First-principles data

crystal	space group	case	theory	remark	result
SrGe<sub>2</sub>	R-3m	-	DFT (PBEsol)	-	bulk modulus B<sub>0</sub> 51 GPa
CoTeI	C2/m	2D form, 2 monolayers	r²SCAN+rVV10	-	electron affinity (EA) 4.32 eV
LaPdGeN	P4/nmm	-	vdW-DF-cx	doubtful: it includes the strain energy of another functional's geometry	heat of formation -1.05 eV per atom
Al<sub>4</sub>BN<sub>2</sub>As<sub>3</sub>	Cm	-	r2SCAN meta-GGA	-	DOS within ~0.4 eV of E<sub>F</sub> 0.124 states/eV per atom
MgPb<sub>2</sub>SnTe<sub>4</sub>	P2/m	Au incorporated on the Pb sublattice (site 1 of 2), 1 out of 8	r2SCAN meta-GGA	-	unit-cell edge length a 7.689 Å; lattice parameter b 4.453 Å; unit cell dimension c 7.729 Å; ⟨d<sub>NN</sub>⟩ (dopant site, 6-fold coordination) 3.049 Å; lattice volume change on a per-atom basis -2.717 %
Sc3ZnO	Pm-3m	neutral Ar interstitial, 40-atom cell, from the pure elements	r²SCAN+rVV10	-	formation enthalpy 6.40 eV
Ti<sub>4</sub>CuZn	-	slab model of the (110) surface, ~10 Å thick, outermost Cu replaced by Au	DFT (PBEsol)	-	magnetization M 0.23 μB/atom
Zr<sub>3</sub>PtPd<sub>2</sub>Zn<sub>3</sub>	P-62m	(10-10) surface, 6.2 Å thick film	DFT (PBEsol)	-	calculated E<sub>gap</sub> 0.00 eV
Hf<sub>2</sub>TiS<sub>5</sub>Se	Cm	-	r²SCAN+rVV10	-	heat of formation -1.73 eV per atom
PbZnTe<sub>2</sub>	R3m	2D form, 1L nanosheet	HSE06+D3	-	calculated E<sub>gap</sub> 1.90 eV
Y3InS	Cmcm	(100) surface, 5.8 Å film	HISS	-	workfunction 2.90 eV
ZrNiInSe<sub>3</sub>	Cmcm	Mn incorporated on the Ni sublattice, 1 out of 6	r2SCAN meta-GGA	doubtful: the cells may differ in a second way, such as a distortion that only some of them made, so their differences needn't come from the stated change	DOS within ~0.4 eV of E<sub>F</sub> 0.320 states/eV per atom